Task: estimate the r2SCAN result for one impact of a neutral 25 eV Ar atom on α-quartz SiO2(0001), 9.7 geminal silanols/nm², after OH → Cl exchange of 9.7 per nm² (perpendicular incidence, path 1.93 Å from Cl lying 0.7 Å above the top and 0.54 Å from O lying 1.4 Å below the top, slab temperature 0 K, at the time of largest force on the projectile) (remark: not checked against measurements; one trajectory, not a mean).
Answer: potential energy referenced to the undisturbed surface and a distant projectile 10.77 eV

Task: estimate the RPBE on r²SCAN geometries result for Cd_{Ti} in TiC (Fm-3m) (rich limits from the elemental reference phases or the onset of spontaneous vacancy formation, neglecting secondary compound phases) (remark: not checked against measurements).
Answer: solution energy of Cd under Ti-rich conditions, relative to bulk Cd 6.43 eV and solution energy of Cd under C-rich conditions, relative to bulk Cd 5.93 eV

Task: estimate the PBEsol on r²SCAN geometries result for Pd_{N} in Mo2N (I41/amd) (remark: not checked against measurements; the host's order may not be its lowest; the perfect host can distort, which makes this less sure).
Answer: Pd impurity formation energy, referenced to bulk Pd and N2 6.32 eV

Q: What does PBEsol ΔSCF on HSE06 geometries give for a Si atom (bonded to 1 H at 1.48 Å and 3 O at 1.62 to 1.63 Å; 2.6 Å from the defect's centre; 2.3 Å into the amorphous SiO2 from the interface at the Ga face (0001) of GaN) at an O vacancy (charge +2; 2.5 Å into the amorphous SiO2 from the interface at the Ga face (0001) of GaN) in a stack of SiO2 on the polar planes of GaN (remark: atoms' shifts narrowly missed their lab check; one small model of the interface; a bond of the stack has broken; this charge may be bound only by the small cell; the frozen core made Si's shifts 12% too large in test molecules)?
A: The Si 2p core-level shift with respect to the mean binding energy in the interior of a-SiO2 without the defect is -0.31 eV, the initial-state (IS) core-level shift ΔEIS of Si 2p, with the mean binding energy inside the defect-free amorphous SiO2 taken as zero is 0.07 eV and the final-state contribution to the Si 2p core-level shift relative to the mean line inside defect-free amorphous SiO2 is -0.38 eV.

Q: What does r2SCAN give for Ir_{Ti} in tetragonal perovskite BaTiO3 (remark: the perfect host is probably unstable at 0 K)?
A: The nearest-neighbor Ir-O distance (charge state +3) is 1.90 Å, the Δr(Ir) from the lattice site, q = +3 is 0.15 Å, the nearest-neighbor Ir-O distance (charge state +2) is 1.91 Å, the Δr(Ir) from the lattice site, q = +2 is 0.14 Å, the nearest-neighbor Ir-O distance (charge state +1) is 1.92 Å and the Δr(Ir) from the lattice site, q = +1 is 0.13 Å.

Task: estimate the HSE06 result for the Si_{Zr}–Y_{Zr} center in m-ZrO2 (charge 0, spin 1/2, about C1 symmetry, nucleus: Si with 4 O at 1.63 to 1.69 Å, part of the defect, 3.23 Å from the atom with the most spin) (remark: a lower, rearranged state exists).
Answer: spin-up minus spin-down electron count in the atom's Voronoi cell -0.001 electrons

Q: What does r2SCAN give for single-layer SnS-type PbSnSe2 with upper Sn/Se and lower Pb/Se atoms (structural relaxation initialized in a polar state) (remark: not checked against measurements)?
A: The lattice constant along the armchair (AC) axis is 4.465 Å, the length of the zigzag lattice vector is 4.295 Å, the thickness t between the top and bottom planes of atoms is 2.86 Å, the armchair component of the polar cation displacement is 0.275 Å, the in-plane 2D polarization is 221 pC/m and the electrostatic potential difference (top vacuum minus bottom vacuum) is -0.649 V.

Task: estimate the RPBE on r²SCAN geometries result for vacancy-assisted Bi migration in AuAl2 (Fm-3m) (substitutional on the Al site, paired with V_Al) (remark: not checked against measurements).
Answer: vacancy–solute binding energy, positive for attraction 0.66 eV

Task: estimate the LAK on r²SCAN geometries result for heavily Hf-doped α-Ga2O3 (R-3c), [Hf] = 6.5×10²⁰ cm⁻³ (1.56% of Ga sites) (without spin-orbit coupling, periodic arrangement of neutral dopant atoms, undoped bulk r2SCAN cell dimensions) (remark: not checked against measurements).
Answer: rigid-band Fermi level above the CBM of the pristine host at the same electron density 0.864 eV and rigid-band density of states at the Fermi level of the undoped host at the same electron concentration 1.3e+21 per eV per cm³

Task: estimate the rev-vdW-DF2 result for the band of the antisymmetric deformation of GeH3 bonded to Si (4 modes per cell) at the reacting site after the step Ge2H6(g) → GeH3* + GeH3* (at two neighbouring top atoms (bare Si and bare Si)) on otherwise H-covered Si(111) (1.2 nm² cell) (remark: the product may have lower forms).
Answer: intensity-weighted average harmonic wavenumber 847 cm-1

Q: What does LAK on r²SCAN geometries give for an In atom (bonded to 5 O; 2.74 Å from the defect) at interstitial H (charge +1; as a hydroxyl; nearest metals In at 2.6 Å, Zn at 2.6 Å, In at 2.7 Å, In at 2.7 Å and In at 3.0 Å) in amorphous In-Zn oxide (In:Zn = 2:1) (remark: such values missed their lab check, which had only other elements; a learned potential made the glass; includes a lasting rearrangement of the glass)?
A: The ¹¹⁵In NQCC (C_Q) is -220 MHz.

Task: estimate the HSE06 on r²SCAN geometries result for AlAs (F-43m) (uniaxial tension along [100] superimposed on a constant hydrostatic tensile stress of 2 GPa, other stress components relaxed, stress and strain relative to the hydrostatic state) (remark: not checked against measurements; a rough estimate, from a coarse k-mesh).
Answer: theoretical tensile strength (estimated at the strain of the r2SCAN stress peak) 24.1 GPa

Task: estimate the LAK ΔSCF on r²SCAN geometries result for an O atom (bonded to 3 Al at 1.77 to 1.88 Å; 2.4 Å from the defect's centre; 3.7 Å into the amorphous Al2O3 from the electrode's outer plane) at an O vacancy (2.2 Å into the amorphous Al2O3 from the electrode's outer plane) in a stack of TiN(001)/a-Al2O3/TiN(001) stack (remark: atoms' shifts narrowly missed their lab check; one small model of the interface; the stack has a lower, rebuilt form).
Answer: O 1s binding energy shift with respect to the same atom without the defect -0.13 eV

Q: What does HSE06 ΔSCF on r²SCAN+rVV10 geometries give for a surface In atom (bonded to 4 O, and to Cl of the adsorbate; 0.8 Å below the adsorbate-free surface's top heavy atom) beside reacted TiCl4 (split into Cl3Ti (on In and O) and Cl (on In)) on bare bixbyite In2O3(111) (coverage 0.56 per nm²) (remark: its lab check passed, but had no case like this; its calibration, in a metal, may not carry over; other products may be lower)?
A: The binding energy Eb of the indium 3d5/2 level with respect to the vacuum level of the surface without adsorbates (calibrated to one measured line) is 449.62 eV.

Task: estimate the PBE0-D3(BJ)/SMD//B3LYP-D4 result for the aqueous reaction SiH2(NH2)(SiH3) + H2O → SiH2(OH)(NH2) + SiH4 (undissociated molecules at 1 mol/L in pure water, no explicit solvent) (remark: checked against only a few measurements).
Answer: Gibbs free energy of reaction at 25 °C -94.5 kJ/mol

Task: estimate the RPBE//rev-vdW-DF2 result for the reaction Hf(CpH)Cl* → Hf(CpH)* + Cl* on Hf/N-terminated HfN(100) (remark: this method puts whole depositions too far uphill).
Answer: reaction energy at infinite separation of the adsorbed species 0.40 eV

Task: estimate the r²SCAN on HSE06 geometries result for Pd on Ga's site in wurtzite GaN (P63mc) (charge -1, spin 1, about Cs symmetry, nucleus: Ga with 4 N at 1.91 to 1.95 Å, 3.19 Å from the atom with the most spin).
Answer: ⁶⁹Ga quadrupolar coupling constant CQ -8.03 MHz and spin-up minus spin-down electron count in the atom's Voronoi cell 0.004 electrons

Q: What does r²SCAN+rVV10 + transition-state theory with a kT/h prefactor give for regular Si-O bonding site near the all-amorphous interface of Al2O3 on SiO2 (0.4 Å into the amorphous Al2O3 from interface 1, total charge 0, reaction: Si-O + H2 → Si-H + H-O) (remark: one path at one site in one model; more than one step, with one saddle converged; not checked against measurements)?
A: The log10 of the forward rate constant (s⁻¹) from the ZPE-corrected barrier at 125 °C is -26.4, the log10 of the forward rate constant (s⁻¹) from the ZPE-corrected barrier at 400 °C is -10.1, the log10 of the reverse-reaction rate per second with zero-point vibrational energy correction, 125 °C is -13.3 and the log10 of the reverse-reaction rate per second with zero-point vibrational energy correction, 400 °C is -2.4.

Task: estimate the r²SCAN+rVV10 result for one triplet O2 molecule in amorphous-phase TiSi2O6 (lowest-energy site in one cell, centered 3.2 Å from the nearest atom of the pristine glass, shortest contact O–Ti 2.95 Å) (remark: not checked against measurements; a learned potential made the glass; bonds of the glass change; the search can miss sites where the gas takes an electron or reacts).
Answer: gas insertion energy E_ins (w.r.t. the free gas, negative for binding) -0.34 eV and solution-energy zero-point correction ΔE_ZPE 0.02 eV

Q: What does rev-vdW-DF2 give for atomic Cl adsorbed on Ru/Si-terminated CsCl-type RuSi(110) precovered with 7.2 Cl per nm² (0.97 nm² cell)?
A: The q_Bader(ads) is -0.55 e, the ΔΦ (after minus before adsorption) is 0.21 eV and the highest harmonic vibrational frequency of the adsorbate is 254 cm-1.

Q: What does rev-vdW-DF2 give for AlI3/Al3Ta(110) (Al termination, N(CH3)2 precoverage 3.6 nm⁻²) (A = 1.4 nm²) (remark: this method missed its lab check on clean surfaces; the layer rearranges into a higher form than its reference, and a lower one may exist; it may split as it lands)?
A: The binding energy to the surface (negative if bound) is -1.46 eV and the weakening of adsorption relative to the clean surface (positive if weaker) is 1.20 eV.

Q: What does r²SCAN+rVV10 give for the band of the Ru-C stretch of CH bonded to two C and Ru (mixed with the skeletal bend at CH bonded to two C and Ru; the lower in wavenumber of 2 such; 2 modes per cell) at the reacting site after the step RuCp2 → Ru(C5H5)* + C5H5* on clean (0001) surface of ruthenium (simulation cell of 1.0 nm²) (remark: such values missed their lab check in r2SCAN+rVV10; the product may have lower forms)?
A: The intensity-weighted average harmonic wavenumber is 306 cm-1 and the harmonic frequency with H replaced by D is 283 cm-1.

Q: What does r2SCAN give for a free-standing 2.41 nm diameter [111] nanowire of Al (Fm-3m) (199 atoms per unit cell, T = 300 K, transport along the wire axis) (remark: not checked against measurements; the k-mesh may miscount a channel)?
A: The ballistic conductance at E − EF = -0.2 eV is 31.5 G₀, the ballistic conductance at E − EF = -0.1 eV is 27.1 G₀, the ballistic conductance at E − EF = +0.1 eV is 37.7 G₀ and the ballistic conductance at E − EF = +0.2 eV is 41.3 G₀.

Task: estimate the r²SCAN ΔSCF on r²SCAN+rVV10 geometries result for an N atom (bonded to 2 C and Si, and to Hf of the surface) of intact adsorbed SiMe2(NMe2)2 on bare monoclinic HfO2(001) (coverage 0.95 per nm²) (remark: its lab check passed, but had no case like this; the surface is metastable, as it has a lower form; a bond of the surface opens).
Answer: binding energy Eb of the nitrogen 1s level with respect to the vacuum level of the surface without adsorbates (calibrated to one measured line) 404.98 eV